clean Si(100)-p(2×2) buckled-dimer surface after addition of 5.1 HCl per nm², recoil ejection of H from the surface, kick along the outward normal to the H atom, which has 1 H-Si bond to the surface and lies 0.81 Å below the highest atom, 1.18 nm² cell at 0 K, one trajectory after a recoil of 3.906 eV
functional: r2SCAN molecular dynamics
magnetic moment within the H's atomic spheres (at 83.64 fs): 0.38 μB

(2×1)-reconstructed Si0.5Ge0.5(100) surface with one H bonded to each dimer atom and 4.9 HF per nm² added afterward, recoil ejection of H from the surface, kick along the outward normal to the H atom, which has 1 H-Ge bond to the surface and lies 0.91 Å below the highest atom, 1.22 nm² cell at 0 K, one trajectory after a recoil of 3.967 eV
functional: r2SCAN molecular dynamics
magnetic moment within the H's atomic spheres (at 2 fs): 0.00 μB
magnetic moment within the H's atomic spheres (at 4.31 fs): 0.00 μB
magnetic moment within the H's atomic spheres (at 7.27 fs): 0.26 μB
magnetic moment within the H's atomic spheres (at 11.77 fs): 0.34 μB
magnetic moment within the H's atomic spheres (at 17.25 fs): 0.37 μB

Ge(100)-(2×1) in the aligned arrangement of OH and H, one of each per dimer, the OH all on the same side of the row, recoil ejection of H from the surface, kick along the outward normal to the H atom, which has 1 H-Ge bond to the surface and lies 0.66 Å below the highest atom, 1.28 nm² cell at 0 K, one trajectory after a recoil of 3.303 eV
functional: r2SCAN molecular dynamics
magnetic moment within the H's atomic spheres (at 2.27 fs): 0.00 μB
magnetic moment within the H's atomic spheres (at 5.27 fs): 0.00 μB
magnetic moment within the H's atomic spheres (at 9.77 fs): 0.32 μB
magnetic moment within the H's atomic spheres (at 16.11 fs): 0.36 μB